Simulation summary

* Ba2MnO3F [P4/nmm, no. 129]: PBE+U net magnetic moment μ 0.6 μ_B/atom
* Cd4S3Se [Pmm2], +1.6% biaxial strain in the (001) plane: PBEsol energy difference ΔE with respect to the unstrained lattice 1.736 meV atom⁻¹, ⟨σ∥⟩ (tension positive) 0.726 GPa
* Re3P [I-42m]: PBEsol volume 14 Å^3/atom
* 1T-WS2 [P-3m1, no. 164]: HSE06 calculated band-gap energy 0.0 eV; vs experimental value: WS2 (P63/mmc): band gap 1.3 eV (approximate)
* RuCo3Si8 [C2/m, no. 12]: PBE electronic density of states near the Fermi level (within about 0.4 eV) 0.427 states/eV per atom
* ordered Si0.5Ge0.5O2 [F-43m, no. 216]: r2SCAN (remark: doubtful: two programs disagree under PBEsol) volume 19 Å^3/atom
* ordered InGa0.5Al0.5S3 [P-6m2, no. 187]: PBE frequency of the lowest Γ-point optical mode (negative values denote imaginary frequencies) -103.5 cm⁻¹
* WO3 [P4/nmm, no. 129], +2.25% [001] uniaxial strain, lateral dimensions fixed: r²SCAN+rVV10 (remark: doubtful) harmonic average of the effective mass of holes over crystal directions 1.646 m0